DFT results

With DD-PBE0 on HSE06 geometries, we obtain for a silver substitutional in diamond cubic silicon (charge 0, spin 1/2, about Cs symmetry, nucleus: Si with 3 Si at 2.33 to 2.35 Å and 1 Ag at 2.47 Å, with the most spin, mean of 2 alike) (remark: not the lowest state that a search found; not HSE06's ground state; may be spin-contaminated; sensitive to the k-mesh; rough, as it's sensitive to the k-mesh; the isotropic part lacks core polarization) an isotropic hyperfine constant a(²⁹Si) of -93.9 MHz and a b(²⁹Si) (A∥ = a + 2b) of -28.3 MHz.

Calculations on a pair made of a substitutional carbon impurity at the silicon site and a substitutional tin impurity at the silicon site in alpha-quartz silica in P3₂21 (charge +1, spin 1/2, about C1 symmetry, nucleus: Si with 4 O at 1.60 to 1.67 Å, 1.67 Å from the atom with the most spin) with r2SCAN on HSE06 geometries (remark: the isotropic part lacks core polarization) yield an isotropic hyperfine constant a(²⁹Si) of 40.9 MHz and a b(²⁹Si) (A∥ = a + 2b) of -0.79 MHz.

Calculations on interstitial tantalum in 4H-silicon carbide (4H polytype, charge 0, spin 1/2, about C3v symmetry, nucleus: Si with 4 C at 1.78 to 2.01 Å and 1 Ta at 2.25 Å, 2.25 Å from the atom with the most spin, mean of 3 alike) with r2SCAN on HSE06 geometries (remark: the isotropic part lacks core polarization) yield an isotropic hyperfine constant a(²⁹Si) of 8.61 MHz and a b(²⁹Si) (A∥ = a + 2b) of -2.06 MHz.

With r2SCAN on HSE06 geometries, we obtain for a substitutional silicon impurity at the hafnium site in ferroelectric orthorhombic hafnium oxide (charge +1, spin 1/2, about C1 symmetry, nucleus: Si with 6 O at 1.78 to 1.87 Å, part of the defect, 1.78 Å from the atom with the most spin) (remark: the electron may be partly the host's own; the isotropic part lacks core polarization) an isotropic hyperfine constant a(²⁹Si) of 29.9 MHz and a b(²⁹Si) (A∥ = a + 2b) of -0.43 MHz.

With r2SCAN on HSE06 geometries, we obtain for a pair made of a substitutional carbon impurity at the nitrogen site and a substitutional phosphorus impurity at the silicon site in β-silicon nitride (charge +1, spin 1/2, on the N site with 3 Si at a mean 1.73 Å, about Cs symmetry, nucleus: Si with 4 N at 1.72 to 1.78 Å, 4.28 Å from the atom with the most spin, mean of 2 alike) (remark: the isotropic part lacks core polarization) an isotropic hyperfine constant a(²⁹Si) of -2.02 MHz and a b(²⁹Si) (A∥ = a + 2b) of -0.48 MHz.

Calculations on a substitutional copper impurity at the silicon site in zincblende Si₀.₅Ge₀.₅ (an ordered alloy, charge -2, spin 1/2, about Cs symmetry, nucleus: Si with 4 Ge at 2.41 Å, 5.88 Å from the atom with the most spin, mean of 2 alike) with r2SCAN on HSE06 geometries (remark: the isotropic part lacks core polarization) yield an isotropic hyperfine constant a(²⁹Si) of -31.2 MHz and a b(²⁹Si) (A∥ = a + 2b) of -4.42 MHz.